compound; symmetry; case; method; result
SiF3-OSiH3 (SiO2 cluster model) + H2O at TS1 of aqueous Si-O bond cleavage; -; "3 further explicit waters, in pure water, associative path; at this point: Si-O forms"; ωB97M-V/SMD//B3LYP-D4; "Wiberg bond index (WBI) for the Si-O bond to the departing group 0.77; IAO net charge q(Si) of the central atom 2.08 e; intrinsic atomic orbital (IAO) charge of the departing oxygen -1.02 e; Wiberg bond index of the forming Si–O bond 0.21"
B2 Ru5 Ta3; P4/mbm; geometry optimized at the r²SCAN level; GGA-PBEsol; "a-axis ρ₀λ figure of merit in the constant-mean-free-path approximation 252 ×10⁻¹⁶ Ω m²; c-axis ρ₀λ figure of merit in the constant-mean-free-path approximation 15.2 ×10⁻¹⁶ Ω m²; ρ_0λ from the directionally averaged conductivity in the constant-mean-free-path approximation 40.7 ×10⁻¹⁶ Ω m²"